Simulation summary

clean GaN(10-10) surface, surface Ga atom (bonded to 3 N, and to O of the adsorbate; 0.1 Å above the adsorbate-free surface's top heavy atom) beside reacted RuO4 (split into O3Ru (on Ga and N) and O (on Ga)), coverage 1.01 per nm² by r2SCAN ΔSCF on r2SCAN+rVV10 geometries (remark: its lab check passed, but had no case like this; other products may be lower) => Ga 2p3/2 initial-state shift vs. the substrate line 0.76 eV